Simulation summary

Ga2Al3BAs6 in P3m1, +2.25% shear strain between [11-20] and [1-100] by r2SCAN => strain energy 1.547 meV per atom, shear stress σ$_s$ 1.021 GPa
SiO$_2$ in No. 15, (001)-plane biaxial strain: -2.25%, cell clamped out of plane by PBE+D3 => strain energy 5.134 meV per atom, average in-plane normal stress (+ tensile, − compressive) -2.251 GPa
YSi2TaO8 in I-4m2, +3% shear strain between [001] and [110] by PBEsol => strain energy 2.919 meV per atom, shear stress σ$_s$ 2.830 GPa
NbP in No. 187, (10-10) plane strained biaxially by -2.25% by PET-OMAD-S (machine-learned potential) => strain energy 15.94 meV per atom, average in-plane normal stress (+ tensile, − compressive) -7.235 GPa
TaNbFe4In2 in R-3m, -1.2% biaxial strain in the (0001) plane by PET-OMAD-S (machine-learned potential) => strain energy 4.885 meV per atom, average in-plane normal stress (+ tensile, − compressive) -4.775 GPa
PbSi$_6$C$_7$ in No. 160, (0001)-plane biaxial strain: -1.5%, cell clamped out of plane by PET-MAD-S 1.6 (machine-learned potential) => strain energy 7.995 meV per atom, average in-plane normal stress (+ tensile, − compressive) -7.740 GPa
Pt$_3$S$_4$Se$_2$ in No. 164, (0001)-plane biaxial strain: +3%, cell clamped out of plane by rev-vdW-DF2 (remark: doubtful: it includes the strain energy of another functional's geometry) => strain energy 42.83 meV per atom
GeSiCSn in No. 160, under uniaxial strain of +1% in the [0001] direction by MACE-MPA-0 (machine-learned potential) => strain energy 0.794 meV per atom, uniaxial stress σ (positive in tension) 1.333 GPa
ordered AgBr$_{0.5}$I$_{0.5}$ in No. 12, +3.6% [010]/[100] shear strain by PBE => strain energy 1.021 meV per atom, shear stress σ$_s$ 0.330 GPa
HfTi$_3$C$_2$N$_2$ in No. 25, under uniaxial strain of +3% in the [010] direction by PET-OMAD-S (machine-learned potential) => strain energy 13.71 meV per atom, uniaxial stress σ (positive in tension) 13.63 GPa
Ba$_2$BiTaO$_6$ in No. 25, (001) plane strained biaxially by +4.5% by PBE => strain energy 15.01 meV per atom, average in-plane normal stress (+ tensile, − compressive) 2.718 GPa
NiFe in R-3m, +1% uniaxial strain along [0001] by MACE-MPA-0 (machine-learned potential) => strain energy 1.065 meV per atom, uniaxial stress σ (positive in tension) 2.975 GPa